Computed values

Q: What does harmonic transition-state theory on RPBE//rev-vdW-DF2 give for the reaction Ru(EtCp)2* → Ru(cyclo[C(CHCH3)CHCHCHCH])(EtCp)* + H* on Ru(0001) precovered with 10.1 H per nm² (1.59 nm² cell) (remark: the search may have missed a lower arrangement of the layer; may be too fast, as any rise to the separated fragments isn't counted; the reactant is unbound in this method, so this means little)?
A: The log₁₀ of the forward rate constant k$_{f}$ (s⁻¹) at 200 °C is 5.4, the log₁₀ of the forward rate constant k$_{f}$ (s⁻¹) at 300 °C is 6.8 and the log₁₀ of the forward rate constant k$_{f}$ (s⁻¹) at 400 °C is 7.7.

Q: What does harmonic transition-state theory on optB88-vdW//rev-vdW-DF2 give for CH$_{2}$CH* + O* → C$_{2}$H$_{2}$* + OH* on Mo(110) (remark: the same calculation in rev-vdW-DF2 missed its lab check on barriers; a lower path, on which other bonds change too, may exist)?
A: The log10 of the forward rate constant in s⁻¹ at 200 °C, per site at unit coverages is -0.6, the log10 of the forward rate constant in s⁻¹ at 300 °C, per site at unit coverages is 1.8, the log10 of the forward rate constant in s⁻¹ at 400 °C, per site at unit coverages is 3.5 and the log10 of the reverse rate constant in s⁻¹ at 300 °C, per site at unit coverages is 2.3.

Task: estimate the harmonic transition-state theory on rev-vdW-DF2 result for the reaction of adsorbed cyclo[CCCH$_{2}$CH$_{2}$CHCHCHCH$_{2}$] with adsorbed O to adsorbed cyclo[CCCH$_{2}$CH$_{2}$CCHCHCH$_{2}$] and OH on Rh(211) (remark: this method missed its lab check on barriers).
Answer: log10 of the forward rate constant in s⁻¹ at 200 °C, per site at unit coverages -3.9, log10 of the forward rate constant in s⁻¹ at 300 °C, per site at unit coverages -1.0, log10 of the forward rate constant in s⁻¹ at 400 °C, per site at unit coverages 1.0 and log10 of the reverse rate constant in s⁻¹ at 300 °C, per site at unit coverages -0.4

Q: What does harmonic transition-state theory on rev-vdW-DF2 give for the dissociation of adsorbed SiHCl into adsorbed SiCl and H on the Co/Si-terminated CoSi(100) surface (remark: this method missed its lab check on barriers)?
A: The log₁₀ of the forward rate constant k$_{f}$ (s⁻¹) at 200 °C is 10.9, the log₁₀ of the forward rate constant k$_{f}$ (s⁻¹) at 300 °C is 11.3, the log₁₀ of the forward rate constant k$_{f}$ (s⁻¹) at 400 °C is 11.6 and the log10 of the reverse rate constant in s⁻¹ at 300 °C, per site at unit coverages is 11.5.

Task: estimate the harmonic transition-state theory on RPBE//rev-vdW-DF2 result for CH$_{3}$NC* -> CH$_{2}$NC* + H* on δ-Ni$_{2}$Si(100) with Ni termination, in the b < a < c setting.
Answer: log₁₀ of the forward rate constant k$_{f}$ (s⁻¹) at 200 °C 2.2, log₁₀ of the forward rate constant k$_{f}$ (s⁻¹) at 300 °C 4.0, log₁₀ of the forward rate constant k$_{f}$ (s⁻¹) at 400 °C 5.3 and log10 of the reverse rate constant in s⁻¹ at 300 °C, per site at unit coverages 9.0

Task: estimate the harmonic transition-state theory on r²SCAN+rVV10//rev-vdW-DF2 result for the reaction Ta((CH3)3CNH)(NH2)* → Ta((CH3)3CNH2)(NH)* on N-terminated ε-TaN(10-11) (remark: the same calculation in rev-vdW-DF2 missed its lab check on barriers).
Answer: log₁₀ of the forward rate constant k$_{f}$ (s⁻¹) at 200 °C -3.2, log₁₀ of the forward rate constant k$_{f}$ (s⁻¹) at 300 °C -0.2, log₁₀ of the forward rate constant k$_{f}$ (s⁻¹) at 400 °C 1.9 and lg(k$_{rev}$/s⁻¹) at 300 °C 2.2

Task: estimate the harmonic transition-state theory on rev-vdW-DF2 result for the reaction IrO(cod)* → IrO* + cod* on Ir(111) (cod: 1,5-cyclooctadiene) (remark: this method missed its lab check on barriers).
Answer: log₁₀ of the forward rate constant k$_{f}$ (s⁻¹) at 200 °C -5.4, log₁₀ of the forward rate constant k$_{f}$ (s⁻¹) at 300 °C -1.9, log₁₀ of the forward rate constant k$_{f}$ (s⁻¹) at 400 °C 0.6 and log10 of the reverse rate constant in s⁻¹ at 300 °C, per site at unit coverages -1.5

Task: estimate the harmonic transition-state theory on RPBE//rev-vdW-DF2 result for the reaction SiF3N(CH3)2* → SiF2N(CH3)2* + F* on Mo/Si-terminated tetragonal MoSi2(110) (remark: DFT didn't follow the whole path; the reactant is unbound in this method, so this means little).
Answer: log₁₀ of the forward rate constant k$_{f}$ (s⁻¹) at 200 °C 5.7, log₁₀ of the forward rate constant k$_{f}$ (s⁻¹) at 300 °C 6.8 and log₁₀ of the forward rate constant k$_{f}$ (s⁻¹) at 400 °C 7.6

Q: What does harmonic transition-state theory on optB88-vdW//rev-vdW-DF2 give for the dissociation of adsorbed SiCl$_{2}$F$_{2}$ into adsorbed SiCl$_{2}$F and F on the Ni/Si-terminated NiSi(111) surface (remark: the same calculation in rev-vdW-DF2 missed its lab check on barriers; the saddle is mainly another motion than the bond's breaking)?
A: The log₁₀ of the forward rate constant k$_{f}$ (s⁻¹) at 200 °C is 4.5, the log₁₀ of the forward rate constant k$_{f}$ (s⁻¹) at 300 °C is 5.8, the log₁₀ of the forward rate constant k$_{f}$ (s⁻¹) at 400 °C is 6.7, the log10 of the reverse rate constant in s⁻¹ at 300 °C, per site at unit coverages is -4.3 and the log₁₀ of the surface reaction probability per collision from the gas phase at 300 °C is -6.8.

Q: What does harmonic transition-state theory on rev-vdW-DF2 give for splitting of Al(CH$_{3}$)Cl* into AlCl* and CH$_{3}$* on Al-terminated γ-TiAl(110) (remark: this method missed its lab check on barriers)?
A: The log₁₀ of the forward rate constant k$_{f}$ (s⁻¹) at 200 °C is 7.9, the log₁₀ of the forward rate constant k$_{f}$ (s⁻¹) at 300 °C is 8.6, the log₁₀ of the forward rate constant k$_{f}$ (s⁻¹) at 400 °C is 9.1 and the log10 of the reverse rate constant in s⁻¹ at 300 °C, per site at unit coverages is 11.3.

Q: What does harmonic transition-state theory on optB88-vdW//rev-vdW-DF2 give for the dissociation of adsorbed SiHN(CH$_{3}$)$_{2}$ into adsorbed N(CH$_{3}$)$_{2}$ and SiH on the Si-terminated C54 TiSi$_{2}$(111) surface (remark: the same calculation in rev-vdW-DF2 missed its lab check on barriers)?
A: The log₁₀ of the forward rate constant k$_{f}$ (s⁻¹) at 200 °C is 5.2, the log₁₀ of the forward rate constant k$_{f}$ (s⁻¹) at 300 °C is 6.3, the log₁₀ of the forward rate constant k$_{f}$ (s⁻¹) at 400 °C is 7.2 and the log10 of the reverse rate constant in s⁻¹ at 300 °C, per site at unit coverages is 8.4.